First-principles data

r2SCAN+rVV10 run on bare Cu(111), HfCl4 adsorbed on a full inhibitor layer of acetic acid (bound by AcOH → C2H3O2* + ½ H2; 6.7 per nm²), less one molecule per cell,, 1.48 nm² cell (remark: not checked against measurements; the inhibitors move aside, over an unknown barrier) finished: E_ads of the molecule (negative = bound) = -2.28 eV
r2SCAN+rVV10 run on Cu2O(100) with 5.6 bridging OH per nm² (a model of copper's native oxide), H2 adsorbed on a full inhibitor layer of acetylacetone (enol) (bound by Hacac + OH* → C5H7O2* + H2O; 2.8 per nm²), 1.43 nm² cell (remark: this method missed its lab check on layers' densities and losses) finished: E_ads of the molecule (negative = bound) = -0.03 eV
HSE06-D3(BJ)//r2SCAN+rVV10 run on OH-terminated amorphous Al2O3 (7.2 OH nm⁻²), bis(ethylcyclopentadienyl)ruthenium adsorbed on a full inhibitor layer of bis(dimethylamino)dimethylsilane (bound by SiMe2(NMe2)2 + H* → SiC4H12N* + C2H7N; 1.8 per nm²), 1.11 nm² periodic slab model (remark: not checked against measurements; one patch of a glass that a learned potential made; the slab has a lower form) finished: E_ads of the molecule (negative = bound) = -0.77 eV
rev-vdW-DF2//r2SCAN+rVV10 run on clean W(110), CF3COOH adsorbed, 1.13 nm² periodic slab model (remark: this method missed its lab check on desorption) finished: E_ads of the molecule (negative = bound) = -2.15 eV
r2SCAN+rVV10 run on clean Ru(0001), RuO4 adsorbed on a full inhibitor layer of acetylacetone (enol) (bound by Hacac → C5H7O2* + ½ H2; 2.5 per nm²), 1.57 nm² periodic slab model (remark: not checked against measurements) finished: E_ads of the molecule (negative = bound) = -1.94 eV
rev-vdW-DF2//r2SCAN+rVV10 run on clean Co(0001), tetrakis(dimethylamido)hafnium adsorbed on a full inhibitor layer of acetic acid (bound by AcOH → C2H3O2* + ½ H2; 6.8 per nm²), less one molecule per cell,, 1.47 nm² periodic slab model (remark: not checked against measurements; the inhibitors move aside, over an unknown barrier) finished: E_ads of the molecule (negative = bound) = -0.73 eV
rev-vdW-DF2//r2SCAN+rVV10 run on bare C54-TiSi2(001) slab, tetrakis(dimethylamido)hafnium adsorbed on a full inhibitor layer of pyridine (bound by pyridine → C5H4N* + H*; 3.8 per nm²), less one molecule per cell,, 1.57 nm² periodic slab model (remark: not checked against measurements; the slab has a lower form) finished: E_ads of the molecule (negative = bound) = -0.83 eV
optB88-vdW//r2SCAN+rVV10 run on amorphous Si3N4 with 4.3 NH2 and 4.3 NH per nm², tricarbonyl(trimethylenemethane)ruthenium adsorbed on a full inhibitor layer of benzotriazole (bound by benzotriazole + NH2* → C6H4N3* + NH3; 3.4 per nm²), 1.16 nm² cell (remark: not checked against measurements; one patch of a glass that a learned potential made; the slab has a lower form) finished: E_ads of the molecule (negative = bound) = -0.78 eV
rev-vdW-DF2//r2SCAN+rVV10 run on amorphous SiO2 with 4.1 OH per nm², MoCl5 adsorbed on a full inhibitor layer of (dimethylamino)trimethylsilane (bound by SiMe3(NMe2) + H* → SiC3H9* + C2H7N; 2.8 per nm²), less one molecule per cell,, 1.45 nm² cell (remark: not checked against measurements; one patch of a glass that a learned potential made; the slab has a lower form) finished: E_ads of the molecule (negative = bound) = -0.58 eV
rev-vdW-DF2//r2SCAN+rVV10 run on bare Pt(111), tetrakis(dimethylamido)hafnium adsorbed on a full inhibitor layer of butanethiol (bound by BuSH → C4H9S* + ½ H2; 5.4 per nm²), less one molecule per cell,, 1.67 nm² cell (remark: not checked against measurements) finished: E_ads of the molecule (negative = bound) = -0.69 eV
HSE06-D3(BJ)//r2SCAN+rVV10 run on amorphous Ta2O5 with 4.7 OH per nm², H2 adsorbed on a full inhibitor layer of bis(dimethylamino)dimethylsilane (bound by SiMe2(NMe2)2 + H* → SiC4H12N* + C2H7N; 3.1 per nm²), 1.27 nm² cell (remark: r2SCAN+rVV10 missed its lab check on layers' densities and losses; one patch of a glass that a learned potential made; the slab has a lower form) finished: E_ads of the molecule (negative = bound) = -0.04 eV
optB88-vdW//r2SCAN+rVV10 run on unpassivated a-HfO2 slab without adsorbates, MoCl5 adsorbed on a full inhibitor layer of aniline (bound by aniline → C6H6N* + H*; 1.7 per nm²), 1.19 nm² periodic slab model (remark: not checked against measurements; includes a rearrangement of the surface; one patch of a glass that a learned potential made) finished: E_ads of the molecule (negative = bound) = -2.48 eV
rev-vdW-DF2//r2SCAN+rVV10 run on AlN(0001), with NH2 on three in four of the top Al atoms and NH3 on the rest, dicarbonyl(cyclopentadienyl)(ethyl)ruthenium adsorbed, 1.00 nm² cell (remark: not checked against measurements; the polar slab has an unscreened field) finished: E_ads of the molecule (negative = bound) = -0.53 eV
optB88-vdW//r2SCAN+rVV10 run on TiN(100) (clean surface), bis(cyclopentadienyl)ruthenium adsorbed on a full inhibitor layer of butylphosphonic acid (bound by BuPO3H2 → PC4H10O3* + ½ H2; 5.6 per nm²), 1.78 nm² periodic slab model (remark: not checked against measurements; its electronic state is in doubt) finished: E_ads of the molecule (negative = bound) = -0.57 eV
rev-vdW-DF2//r2SCAN+rVV10 run on clean Mo(110), MoO2Cl2 adsorbed on a full inhibitor layer of benzotriazole (bound by benzotriazole → C6H5N3*; 2.0 per nm²), less one molecule per cell,, 1.54 nm² periodic slab model (remark: not checked against measurements) finished: E_ads of the molecule (negative = bound) = -4.46 eV
rev-vdW-DF2//r2SCAN+rVV10 run on amorphous WO3 with 4.1 OH per nm² (a model of tungsten's native oxide), tetrakis(dimethylamido)hafnium adsorbed on a full inhibitor layer of acetic acid (bound by AcOH + OH* → C2H3O2* + H2O; 3.4 per nm²), 1.46 nm² cell (remark: not checked against measurements; may be too low, as electrons probably enter the slab's coarsely sampled conduction band; one patch of a glass that a learned potential made) finished: E_ads of the molecule (negative = bound) = -1.37 eV
rev-vdW-DF2//r2SCAN+rVV10 run on amorphous Si2N2O with surface coverages of 1.7 nm⁻² for NH2, 3.4 nm⁻² for OH and 3.4 nm⁻² for NH, SiCl4 adsorbed, 1.18 nm² periodic slab model (remark: not checked against measurements; one patch of a glass that a learned potential made; the slab has a lower form) finished: E_ads of the molecule (negative = bound) = -0.38 eV
r2SCAN+rVV10 run on monoclinic ZrO2(-111), hydroxylated (4.5 bridging OH per nm²), MoO2Cl2 adsorbed on a full inhibitor layer of acetylacetone (enol) (bound by Hacac + OH* → C5H7O2* + H2O; 3.0 per nm²), 1.33 nm² periodic slab model (remark: not checked against measurements) finished: E_ads of the molecule (negative = bound) = -0.87 eV
ωB97M-V//r2SCAN+rVV10 run on H-terminated 4H-SiC(0001) (one H per surface Si atom), bis(ethylcyclopentadienyl)ruthenium adsorbed, 0.98 nm² periodic slab model (remark: not checked against measurements; crowded by its periodic images; on the hexagonally stacked one of this polytype's two terraces) finished: E_ads of the molecule (negative = bound) = -0.77 eV
r2SCAN+rVV10 run on OH-terminated amorphous TiO2 (4.1 OH nm⁻²), tetrakis(dimethylamido)titanium adsorbed on a full inhibitor layer of (dimethylamino)trimethylsilane (bound by SiMe3(NMe2) + H* → SiC3H9* + C2H7N; 3.4 per nm²), less one molecule per cell,, 1.46 nm² periodic slab model (remark: not checked against measurements; one patch of a glass that a learned potential made) finished: E_ads of the molecule (negative = bound) = -0.89 eV